Computed values

| compound | symmetry | system | method | result |
|---|---|---|---|---|
| WPd$_{3}$Cu$_{2}$ | P4/mmm | (001) in-plane biaxial strain of +1% | DFT (r2SCAN) | electronic DOS in a window of about ±0.2 eV centered on the Fermi energy 0.527 states/eV per atom; energy relative to the unstrained structure 1.288 meV per atom; average of the two in-plane principal stresses (tension taken as positive) 1.452 GPa |
| TiVCSi | P-3m1 | -2.4% strain along [0001], no Poisson relaxation | HSE12s | electronic DOS in a window of about ±0.2 eV centered on the Fermi energy 0.314 states/eV per atom; energy relative to the unstrained structure 8.883 meV per atom; stress along the uniaxial loading direction (positive for tension) -10.25 GPa |